Computed values

Compound; Space group; Case; Functional; Remark; Result
tantalum at the (11-23)[1-100] symmetric tilt grain boundary in hcp ruthenium; -; areal solute density 1/0.83 nm⁻²; PBEsol; the same calculation in r2SCAN missed its lab check; ΔE_seg for the most stable segregation site, bulk Ru substitutional reference (negative = attractive) -0.92 eV
GeF3I → GeF2I + F (gas phase); -; -; CCSD(T)//ωB97X-D3(BJ); not checked against measurements; BDE(0 K) 5.23 eV
silicon; -; zinc-vacancy complex (ZnSi–VSi), charge -1, spin 1/2, about Cs symmetry, nucleus: Si with 3 Si at 2.36 to 2.39 Å and 1 Zn at 2.78 Å, with the most spin; r2SCAN on HSE06 geometries; -; site spin magnetisation (Voronoi-cell integration) 0.196 electrons
nickel–lead neutral-atom pair in isolation; -; lowest electronic state found, interaction energy divided by the bare nuclear Coulomb repulsion; scalar-relativistic r2SCAN; not checked against measurements; "V(r)/[Z₁Z₂e²/(4πε₀r)] at a separation of 0.35 Å 0.0856; V(r)/[Z₁Z₂e²/(4πε₀r)] at a separation of 0.4 Å 0.0670; V(r)/[Z₁Z₂e²/(4πε₀r)] at a separation of 0.45 Å 0.0533; V(r)/[Z₁Z₂e²/(4πε₀r)] at a separation of 0.5 Å 0.0427; V(r)/[Z₁Z₂e²/(4πε₀r)] at a separation of 0.6 Å 0.0271; V(r)/[Z₁Z₂e²/(4πε₀r)] at a separation of 0.7 Å 0.0176"
the gas-phase ion-pair formation e⁻ + InMe(NH3) → InMe⁻ + NH3⁺ + e⁻; -; -; ωB97M-V//ωB97X-D3(BJ); not checked against measurements; reaction threshold energy from thermochemistry at 0 K 10.34 eV
amorphous indium gallium zinc oxide with an atomic ratio of In:Ga:Zn = 4:2:3; -; "H atom (of a hydroxyl; nearest O at 0.983 and 1.88 Å; its O has In at 2.14 Å (which has 6 O), In at 2.20 Å (6 O)) at interstitial H (charge -1; as a hydroxyl; nearest metals Zn at 2.5 Å, In at 2.5 Å, In at 2.5 Å, In at 2.7 Å and Zn at 2.9 Å)"; r2SCAN; "such values missed their lab check, which had only other elements; a learned potential made the glass; it may ionize in a larger cell; metals trap two of the electrons, and in HSE06 such forms are almost never as stable as charge +1"; "nuclear quadrupole coupling constant C_Q of ²H 0.237 MHz; quadrupole asymmetry parameter η 0.07"
IrAl; Pm-3m; free-standing 0.64 nm thick (110) film, 3 atomic layers, 300 K, current along [1-10]; r2SCAN; not checked against measurements; "ballistic Landauer conductance per width 6.94 G₀/nm; conductance per unit cross-section in the ballistic limit 0.847 ×10¹⁵ S/m²; ballistic conductance per area normalized to the bulk value 2.77; conductivity normalised by its bulk value at the same constant τ 2.14"
hydroxylated α-Al2O3(0001) (15.3 bridging OH/nm²); -; "band of the O-H stretch of hydrogen-bonded OH bonded to two Al (the highest in wavenumber of 3 such; one mode per cell) at the reacting site after the step O-H* + MoF6 → O-MoF5* + HF, A_cell = 1.4 nm²"; PBEsol; "not checked against measurements; the product may have lower forms"; infrared intensity I_⊥ (per cell, field perpendicular to the surface plane) 87 km/mol
H substitutional at the S site of freestanding single-layer 1T-PtS2; -; -; rev-vdW-DF2; "a lower bound, as the guest's own compounds aren't counted; not checked against measurements"; "formation energy in charge state 0, Pt-rich conditions, with H in equilibrium with H2 gas 1.43 eV; formation energy in charge state 0, S-rich conditions, with H in equilibrium with H2 gas 1.92 eV"
an isolated pair of neutral Be and Mo atoms; -; lowest electronic state found, the interaction energy over the bare nuclei's repulsion; scalar-relativistic r2SCAN; not checked against measurements; "V(r)/[Z₁Z₂e²/(4πε₀r)] at a separation of 0.8 Å 0.0277; V(r)/[Z₁Z₂e²/(4πε₀r)] at a separation of 0.9 Å 0.0192; V(r)/[Z₁Z₂e²/(4πε₀r)] at a separation of 1 Å 0.0133; V(r)/[Z₁Z₂e²/(4πε₀r)] at a separation of 1.1 Å 0.00926; V(r)/[Z₁Z₂e²/(4πε₀r)] at a separation of 1.2 Å 0.00667; V(r)/[Z₁Z₂e²/(4πε₀r)] at a separation of 1.3 Å 0.00494"
Mo(110)-(2×1)-O (θ = 1/2, 3-fold hollow sites); -; "C atom (in C2H5Zn; bonded to 3 H and C) of reacted ZnEt2 (split into C2H5Zn (on Mo) and C2H5 (on Mo)), surface coverage 0.89 nm⁻²"; RPBE ΔSCF on r2SCAN+rVV10 geometries; "not checked against measurements; other products may be lower"; C 1s CLS (reference: C bonded to 3 H and C in gas-phase Et2Zn, work function φ of the adsorbate-free surface added) -1.11 eV
interstitial N at the (101) twin boundary in C54 TiSi2; -; 1.24 solute atoms per nm², with a the shortest axis and c the longest; r2SCAN + Landauer transport; "this method missed its lab check on pure metals' clean boundaries; may not be converged"; "added area-specific resistance vs. the undoped boundary 0.215 fΩ m²; ASR (area-specific resistance) 1.20 fΩ m²; mean reflection coefficient for electrons 43.5 %; Landauer conductance divided by cross-sectional area 0.3636 ×10¹⁵ S/m²"
HCl* + * → Cl* + H* on Si-terminated tetragonal WSi2(112), with * a surface site; -; -; harmonic transition-state theory on RPBE//rev-vdW-DF2; -; "log10 k_fwd (s⁻¹) at 200 °C 9.5; log10 k_fwd (s⁻¹) at 300 °C 9.9; log10 k_fwd (s⁻¹) at 400 °C 10.1; log10 of the reverse rate constant in s⁻¹ at 300 °C, per site at unit coverages -4.8; log10 γ at 300 °C, γ = reaction probability per gas-surface collision -4.5"
beta-Si3N4; P63/m; P on Si's site next to interstitial H, net spin 0 μB at charge +2 and 1 μB at charge +1, in a metastable form at charge +2; DD-r2SCAN + one-dimensional multiphonon theory with HSE06 coupling; "a lower electronic state was found; it has rearranged away from the named sites; one charge is never the lowest (negative U); the pair isn't bound at some charges; one vibration describes it poorly; such values missed their lab check badly, and real capture can be far faster"; hole capture cross section by direct multiphonon emission at 300 K for the defect in charge state +1 8e-21 cm²
Mg at the Σ13 (510)[001] symmetric tilt grain boundary in fcc Cu; -; areal solute density 1/0.98 nm⁻²; PBEsol; only its sign in r2SCAN was checked against measurements; ΔW_sep per solute atom (Rice-Wang), solute at the most stable site of either fracture surface, negative for embrittlement 0.07 eV
wurtzite-structure GaN with 41.7% of its cation sites occupied by Sc; -; (0001) film, equibiaxial strain +2%, one SQS realization (Ga28Sc20N48), single polarization domain; LDA; not checked against measurements; "piezoelectric tensor element e33 3.12 C/m²; piezoelectric tensor element e31 -0.58 C/m²; piezoelectric tensor element e15 -0.16 C/m²; effective piezoelectric stress coefficient e31,f of a clamped film -3.32 C/m²"
solid Ru(C5H4Me)(CO)2I; -; molecular crystal, SG P-1, 2 f.u./primitive cell; rev-vdW-DF2; "this method missed its lab check on differences between like compounds; probably too high, as the crystal has no thermal expansion or disorder"; entropy change on sublimation at 298 K and 1 bar 209 J/(mol K)
Ni2Al3; #164; Ni–Al vacancy pair; r2SCAN; this method missed its lab check on diffusion in compounds; effective defect formation energy in the stoichiometric compound at 300 °C 3.14 eV
monoclinic hafnia; #14; nitrogen at an interstitial site (N(i)), N↑ − N↓ equivalent to 0 μB at q = -1 and 1 μB at q = -2; r2SCAN; "one charge is never the lowest (negative U); one vibration describes it poorly; the host also self-traps holes; such values missed their lab check"; full width at half maximum of the emission band at 0 K for hole capture at charge -2 0.51 eV
CH3NHCCH2_ads on rhodium (111); -; -; r2SCAN+rVV10//rev-vdW-DF2; "the same calculation in rev-vdW-DF2 missed its lab check; the slab's lower magnetic state isn't used"; formation energy E_f with respect to gaseous CH4, NH3 and H2 2.29 eV
anatase (titania); -; aluminum-vacancy pair (AlTi–VO), charge +2, spin 1/2, about C1 symmetry, nucleus: Ti with 6 O at 1.86 to 2.05 Å, 2.05 Å from the atom with the most spin; PBEsol on HSE06 geometries; the defect's images may have set the spin's place; "A_iso(⁴⁷Ti) 2.72 MHz; axial component of the ⁴⁷Ti hyperfine tensor, (A∥ − a_iso)/2 -0.15 MHz; C_Q(⁴⁷Ti) 16.0 MHz; site spin magnetisation (Voronoi-cell integration) -0.025 electrons"
amorphous InGaZnO4 with a low mass density of 4.75 g cm⁻³; -; "O vacancy holding one H (charge 0; as H on metal; the missing O was bonded to 2 Ga and 1 Zn; nearest metals Zn at 1.7 Å, Ga at 1.7 Å, Ga at 2.7 Å, Ga at 3.6 Å and In at 3.8 Å)"; r2SCAN; "not checked against measurements; a learned potential made the glass; it may ionize in a larger cell; this form is never the stable one in HSE06"; "square root of the second central moment of the full EPR spectrum due to In, Ga and H hyperfine interactions 93.0 mT; overall ESR hyperfine broadening from In, Ga and H nuclei (standard deviation σ, single dominant nucleus excluded) 54.9 mT; spin PR (fraction of the ~170-atom supercell) 0.048"
Ba5Ga5Sn; #187; r2SCAN-optimized geometry; r2SCAN with spin–orbit coupling + Boltzmann transport with a constant mean free path; "the same calculation in r2SCAN missed its lab check; may not be converged"; "apparent charge-carrier density from the modulus of the mean Hall constant at 295 K 0.725 ×10²² cm⁻³; μ_H(295 K) per nm of mean free path 2.23 cm²/Vs"
surface obtained by adding 2.8 F atoms per nm² to the bare (100) face of TiN; -; recoil ejection of F from the surface, F knocked outward at 0° to the surface normal, no atom higher, 1 F-Ti bond to the substrate, 0.71 nm² supercell at 0 K; r2SCAN+rVV10 on r2SCAN geometries; not checked against measurements; neutral F removal energy at frozen geometry 6.16 eV